Computed values

compound; symmetry; functional; ΔH_f [eV/atom]
Ti2CrIr2CuGa2; Fmm2; MACE-MPA-0 (machine-learned potential); -0.48